Calculations on OsW3S4 in P-1 with r2SCAN yield an energy of formation of -0.24 eV per atom.
With r²SCAN+SOC, we obtain for InRu3Ta8 in P4/mmm an energy of formation of -0.18 eV per atom.
With PBEsol, we obtain for Ni3Co6WTi2 in R3m an energy of formation of -0.30 eV per atom.
With r²SCAN+rVV10, we obtain for ordered Zn0.5Hg0.5S0.25Se0.75 in P3m1 (remark: doubtful: it includes the strain energy of another functional's geometry) an energy of formation of -0.51 eV per atom.